Simulation summary

Within r2SCAN+rVV10, Ta₅S₂ in #139 is found to have a magnetization M of 0.00 μB/atom.

Within r2SCAN, CdS₂O₆ in #148 is found to have a magnetization M of 0.00 μB/atom.

Within r2SCAN+rVV10, TiAsS in Immm is found to have a magnetization M of 0.00 μB/atom.

Within r2SCAN, NaTa(BO₃)₂ in #148 is found to have a magnetization M of 0.00 μB/atom.

Within r2SCAN+rVV10, Ni₂PdBr₆ in #164 is found to have a magnetization M of 0.00 μB/atom.

Within r2SCAN, CsAg2F5 in C2/c is found to have a magnetization M of 0.00 μB/atom.

Within PBE, RbCaI₃ in #62 is found to have a magnetization M of 0.00 μB/atom.

Within r2SCAN, Lu₅Se₄ in #166 is found to have a magnetization M of 0.04 μB/atom.

Ag3AsSe3 in R3c was studied in r2SCAN+rVV10, where its magnetization M equals 0.00 μB/atom.

Within r2SCAN, Sc₂Pt₂Al in #71 is found to have a magnetization M of 0.00 μB/atom.

Within r2SCAN, GdIrB₂ in #62 (remark: the magnetic order is undecided) is found to have a magnetization M of 1.75 μB/atom.

RbPdSb in Cmcm was studied in r2SCAN+rVV10, where its magnetization M equals 0.00 μB/atom.